monoclinic Be1 Br4 Tl2 [#11] by r²SCAN+rVV10 → energy of formation -1.06 eV/atom
triclinic Cl9 K2 Ti3 [#2] by r²SCAN+U+rVV10 → energy of formation -1.90 eV/atom
rhombohedral Bi1 Sb1 Se2 Te1 [#160] by r²SCAN+rVV10 → energy of formation -0.32 eV/atom
CdAtBr [P21/m] by r²SCAN+rVV10 → energy of formation -0.77 eV/atom
rhombohedral Cd3 Cl8 Sr1 [#166] by r²SCAN+rVV10 → energy of formation -1.76 eV/atom
LaYSc2 [Amm2] by r²SCAN → energy of formation 0.07 eV/atom
triclinic O14 S1 Te4 Tm2 [#2] by r²SCAN → energy of formation -1.94 eV/atom
orthorhombic SiCl2 (silicon dichloride) [#62] by r²SCAN+rVV10 → energy of formation -1.18 eV/atom
Na3LiTi2F12 [P-421c] by r²SCAN → energy of formation -3.48 eV/atom
monoclinic Ge2 O6 Sn1 [#15] by r²SCAN → energy of formation -1.76 eV/atom
AcPtH2 [R-3m] by r²SCAN → energy of formation -0.81 eV/atom
InSb3(PO4)6 [Pc] by r²SCAN → energy of formation -2.08 eV/atom